1. RuO2(110)-supported Sb_3 cluster (bare support), most stable structure that is 3D or stands on the surface: DFT-PBEsol (remark: the slab's magnetism may be an artefact) shortest Sb-Sb distance in the cluster 2.73 Å, shortest distance to a surface O atom 2.11 Å, net Bader charge of the cluster 1.10 e, Σm_Hirshfeld over the cluster atoms (spin only) 0.0 μB, energy to detach the cluster from the support with its shape held frozen (positive if bound) 3.20 eV
2. 4-atom Sb nanocluster on a bare rutile TiO2(110) support, energetically best arrangement flat on the substrate: r2SCAN+rVV10 (remark: depends on the slab's thickness) shortest Sb-Sb distance in the cluster 2.84 Å, shortest distance to a surface O atom 2.04 Å, net Bader charge of the cluster 0.77 e, Σm_Hirshfeld over the cluster atoms (spin only) 0.0 μB, energy to detach the cluster from the support with its shape held frozen (positive if bound) 2.39 eV
3. a 2-atom Sb cluster on monolayer 1T-SnS2, lowest heaped or upright form: r2SCAN+rVV10 shortest Sb-Sb distance in the cluster 2.48 Å, shortest distance to a surface S atom 3.72 Å, net Bader charge of the cluster 0.05 e, Σm_Hirshfeld over the cluster atoms (spin only) 0.0 μB, energy to detach the cluster from the support with its shape held frozen (positive if bound) 0.23 eV
4. 3-atom Sb cluster on bare β-Si3N4(0001), most stable structure that is 3D or stands on the surface: r2SCAN+rVV10 (remark: the surface is metastable, as it has a lower form) shortest Sb-Sb distance in the cluster 2.79 Å, shortest distance to a surface N atom 2.07 Å, net Bader charge of the cluster 0.69 e, Σm_Hirshfeld over the cluster atoms (spin only) 0.9 μB, energy to detach the cluster from the support with its shape held frozen (positive if bound) 3.87 eV